DFT results

C8H12CaN2O8 (P21/c) was studied in r2SCAN+rVV10, where its distance to the next valence band equals 0.00 eV.

Within r2SCAN+rVV10, C11H15N3O3 (P-1, #2) is found to have a distance to the next valence band of 0.13 eV.

Within r2SCAN+rVV10, SnBa3S5 (I4/mcm, #140) is found to have a distance to the next valence band of 0.16 eV.

Within r2SCAN+rVV10, SrCs2H2F2 (I4/mmm, #139) is found to have a distance to the next valence band of 0.00 eV.

Within r2SCAN+rVV10, SnInS3 (P-31m, #162) is found to have a distance to the next valence band of 0.69 eV.

C4H10N16O8 (P-1, #2) was studied in r2SCAN+rVV10, where its distance to the next valence band equals 0.41 eV.

α-rhombohedral B was studied in DFT-r2SCAN, where its distance to the next valence band equals 1.81 eV.

PtCs4Te (P4/mmm, #123) was studied in DFT-r2SCAN, where its distance to the next valence band equals 0.00 eV.

C8H24InPSi2 (P-1, #2) was studied in r2SCAN+rVV10, where its distance to the next valence band equals 0.25 eV.

Within DFT-r2SCAN, BaCuSi2P3 (P21/m) is found to have a distance to the next valence band of 0.63 eV.

ordered MgTe0.2Se0.8 (P3m1, #156) was studied in r2SCAN+rVV10, where its distance to the next valence band equals 0.00 eV.

InZnF5 (C2/c, #15) was studied in DFT-r2SCAN, where its distance to the next valence band equals 0.24 eV.

Ta2Sr3Li6O11 (Pmma, #51) was studied in DFT-r2SCAN, where its distance to the next valence band equals 0.13 eV.

ZnSr2P2 (Ibam, #72) was studied in r2SCAN+rVV10, where its distance to the next valence band equals 0.00 eV.

Within r2SCAN+rVV10, ErCsS2 (P63/mmc, #194) is found to have a distance to the next valence band of 0.00 eV.

Within DFT-r2SCAN, V2CePbO8 (I-4m2, #119) is found to have a distance to the next valence band of 1.23 eV.

Within r2SCAN+rVV10, TaPbRbS4 (P21/m, #11) is found to have a distance to the next valence band of 0.00 eV.

Na3AlP2O8 (C2/m, #12) was studied in DFT-r2SCAN, where its distance to the next valence band equals 0.47 eV.

Within DFT-r2SCAN, Cs2PoOF4 (Cmcm, #63) is found to have a distance to the next valence band of 0.00 eV.

Ag2SiO3 (P212121, #19) was studied in DFT-r2SCAN, where its distance to the next valence band equals 0.00 eV.

TaFr2SCl5 (I4mm, #107) was studied in r2SCAN+rVV10, where its distance to the next valence band equals 0.00 eV.

BiF3 (P63/mmc, #194) was studied in DFT-r2SCAN, where its distance to the next valence band equals 0.00 eV.

WAlLaO6 (P312, #149) was studied in DFT-r2SCAN, where its distance to the next valence band equals 0.07 eV.

Within r2SCAN+rVV10, POCl3 (Pnma, #62) is found to have a distance to the next valence band of 0.00 eV.